Computed values

We ran harmonic transition-state theory on r2SCAN+rVV10//rev-vdW-DF2 on the reaction N2H4* → 2 NH2* on Rh(211) precovered with 9.4 NH per nm² (1.07 nm² cell) (remark: the same calculation in rev-vdW-DF2 missed its lab check on clean surfaces' barriers; the barrier may be too high, as the path starts above the reactants' lowest state; the layer rearranges into a higher form than its reference, and a lower one may exist; any barrier to entering the layer is left out; the slab's lower magnetic state isn't used) and found that its log10 of the reaction probability per collision from the gas (300 °C, if the layer doesn't block it) is -4.0. When the reaction Al(CH3)3* → Al(CH3)2* + CH3* on Mo(110) precovered with 5.3 Cl per nm² (1.12 nm² cell) is calculated with harmonic transition-state theory on r2SCAN+rVV10//rev-vdW-DF2 (remark: the same calculation in rev-vdW-DF2 missed its lab check on clean surfaces' barriers; the layer rearranges into a higher form than its reference, and a lower one may exist; may be too fast, as any rise to the separated fragments isn't counted), the log10 of the reaction probability per collision from the gas (300 °C, if the layer doesn't block it) is 0.0. When the dissociation of adsorbed HCHO into CH2* and O* on Ru(0001) bearing 2.9 trimethylenemethane per nm² (1.02 nm² cell, tmm: trimethylenemethane) is calculated with harmonic transition-state theory on r2SCAN+rVV10//rev-vdW-DF2 (remark: the same calculation in rev-vdW-DF2 missed its lab check on clean surfaces' barriers; any barrier to entering the layer is left out), the log10 of the reaction probability per collision from the gas (300 °C, if the layer doesn't block it) is -2.9. When the MoI4* → MoI3* + I* step on Si-terminated Mo3Si(110) at a CH3 precoverage of 7.4 nm⁻² (slab cell with a surface area of 1.35 nm²) is calculated with harmonic transition-state theory on r2SCAN+rVV10//rev-vdW-DF2 (remark: the same calculation in rev-vdW-DF2 missed its lab check on clean surfaces' barriers; the layer has a lower arrangement that the search missed; the layer rearranges into a higher form than its reference, and a lower one may exist; any barrier to entering the layer is left out; only an estimate, as no saddle converged; may be too fast, as any rise to the separated fragments isn't counted), the log10 of the reaction probability per collision from the gas (300 °C, if the layer doesn't block it) is -4.0.